| formula | space group | method | result |
|---|---|---|---|
| rhombohedral Y2InP | R-3m | r2SCAN+rVV10 | first-neighbor distance r(Y–P) 2.77 Å; first-neighbor distance r(Y–In) 3.24 Å |
| orthorhombic Y2CuS | Cmcm | DFT-r2SCAN | shortest Cu–Cu bond length 2.58 Å; first-neighbor distance r(Y–S) 2.74 Å |
| trigonal Ti6Nb2Mo | P-3m1 | DFT-r2SCAN | first-neighbor distance r(Ti–Mo) 2.76 Å; shortest Ti–Ti bond length 2.77 Å; shortest Nb–Nb bond length 2.80 Å |
| tetragonal Nb5Au4Si4 | I4/m | DFT-r2SCAN | first-neighbor distance r(Au–Si) 2.48 Å; first-neighbor distance r(Nb–Si) 2.62 Å |
| V15Mo | Cmmm | DFT-r2SCAN | shortest V–V bond length 2.57 Å; first-neighbor distance r(V–Mo) 2.59 Å |
| MoPdPt | Pnma | DFT-r2SCAN | first-neighbor distance r(Pd–Pt) 2.71 Å; first-neighbor distance r(Mo–Pt) 2.74 Å |
| orthorhombic BaCu3 | Pmmn | DFT-r2SCAN | shortest Cu–Cu bond length 2.46 Å; first-neighbor distance r(Ba–Cu) 3.07 Å |
| rhombohedral Mg16Al12S | R3m | DFT-r2SCAN | first-neighbor distance r(Mg–S) 2.52 Å; shortest Al–Al bond length 2.65 Å; first-neighbor distance r(Mg–Al) 2.85 Å; shortest Mg–Mg bond length 2.99 Å |
| BaPdGe2 | R-3m | DFT-r2SCAN | first-neighbor distance r(Pd–Ge) 2.60 Å; first-neighbor distance r(Ba–Ge) 3.35 Å |
| monoclinic Rb2Pa2PuSe6 | C2/m | r2SCAN+rVV10 | first-neighbor distance r(Pa–Se) 2.89 Å; first-neighbor distance r(Pu–Se) 2.97 Å; first-neighbor distance r(Rb–Se) 3.44 Å |
| triclinic Cu2Mg(PO4)2 | P1 | r2SCAN+U | first-neighbor distance r(P–O) 1.51 Å; first-neighbor distance r(Cu–O) 1.91 Å; first-neighbor distance r(Mg–O) 1.99 Å |
| orthorhombic SrPd5Si3 | Cmcm | DFT-r2SCAN | first-neighbor distance r(Pd–Si) 2.31 Å; first-neighbor distance r(Sr–Si) 3.37 Å |